Computed values

- polar Pca2₁ ZrO2 containing Lu on 6.25% of cation sites together with compensating O-site vacancies on 1.56% of O sites, (111) film, +2% biaxial strain, Zr30Lu2O63 SQS cell, homogeneous polarization switching via the tetragonal phase: PBEsol (remark: the same calculation in r2SCAN+rVV10 missed its lab check; the tetragonal structure is distorted; real films switch at far lower fields) intrinsic coercive field from the maximum slope of the switching path, forward 6.1 MV/cm, backward intrinsic coercive field (maximum-slope estimate from the switching path) 4.9 MV/cm
- polar Pca2₁ ZrO2 containing Ga on 6.25% of cation sites together with compensating O-site vacancies on 1.56% of O sites, (001) thin film, in-plane biaxial strain 0%, one Zr30Ga2O63 quasirandom supercell, homogeneous ferroelectric switching along the polar/spacer layer-exchange path: LDA (remark: the same calculation in r2SCAN+rVV10 missed its lab check; real films switch at far lower fields) intrinsic coercive field from the maximum slope of the switching path, forward 6.4 MV/cm, backward intrinsic coercive field (maximum-slope estimate from the switching path) 4.5 MV/cm
- polar Pca2₁ HfO2 with cation-site fractions of 6.25% Si and 6.25% Sn, no applied stress, one quasirandom Hf28Si2Sn2O64 supercell, single-domain homogeneous reversal, Pbcm-mediated, O crossing from one side of the cation planes to the other: LDA (remark: the same calculation in r2SCAN+rVV10 missed its lab check; the polar phase is strongly distorted; real films switch at far lower fields) intrinsic coercive field from the maximum slope of the switching path, forward 16.1 MV/cm, backward intrinsic coercive field (maximum-slope estimate from the switching path) 19.2 MV/cm
- wurtzite Al0.67Sc0.33N with Zn on 8.33% of the cation sites and O on 8.33% of the anion sites, fully relaxed, one Al28Sc16Zn4N44O4 SQS, uniform switching through the layered hexagonal (P6_3/mmc) structure: r2SCAN+rVV10 (remark: this method missed its lab check; real films switch at far lower fields) intrinsic coercive field from the maximum slope of the switching path, forward 12.3 MV/cm, backward intrinsic coercive field (maximum-slope estimate from the switching path) 11.1 MV/cm
- cation-deficient wurtzite Al0.75Sc0.25N with 2.08% of cation sites vacant to compensate O on 6.25% of anion sites, 0% biaxially strained (0001) film, disorder represented by a single Al35Sc12N45O3 SQS, concerted polarization flip through the flat-layered hexagonal structure: PBEsol (remark: the same calculation in r2SCAN+rVV10 missed its lab check; real films switch at far lower fields) intrinsic coercive field from the maximum slope of the switching path, forward 24.5 MV/cm, backward intrinsic coercive field (maximum-slope estimate from the switching path) 23.4 MV/cm
- polar Pca2₁ Hf0.75Zr0.25O2 containing Al on 6.25% of cation sites together with compensating O-site vacancies on 1.56% of O sites, no applied stress, one quasirandom Hf23Zr7Al2O63 supercell, single-domain homogeneous reversal, Pbcm-mediated, O crossing from one side of the cation planes to the other: r2SCAN (remark: the same calculation in r2SCAN+rVV10 missed its lab check; real films switch at far lower fields) intrinsic coercive field from the maximum slope of the switching path, forward 18.8 MV/cm, backward intrinsic coercive field (maximum-slope estimate from the switching path) 16.5 MV/cm
- polar Pca2₁ HfO2 containing Sc on 12.5% of cation sites together with compensating O-site vacancies on 3.12% of O sites, (111) film, -2% biaxial strain, Hf28Sc4O62 SQS cell, homogeneous polarization switching via the tetragonal phase: LDA (remark: the same calculation in r2SCAN+rVV10 missed its lab check; includes an atom's hop to another site; the tetragonal structure is distorted; real films switch at far lower fields) intrinsic coercive field from the maximum slope of the switching path, forward 23.4 MV/cm, backward intrinsic coercive field (maximum-slope estimate from the switching path) 22.4 MV/cm
- polar orthorhombic ZrO2 (space group 29) with a cation-site Ce fraction of 6.25%, (111) thin film, in-plane biaxial strain +1%, one Zr30Ce2O64 quasirandom supercell, homogeneous ferroelectric switching along the polar/spacer layer-exchange path: r2SCAN (remark: the same calculation in r2SCAN+rVV10 missed its lab check; real films switch at far lower fields) intrinsic coercive field from the maximum slope of the switching path, forward 7.6 MV/cm, backward intrinsic coercive field (maximum-slope estimate from the switching path) 7.7 MV/cm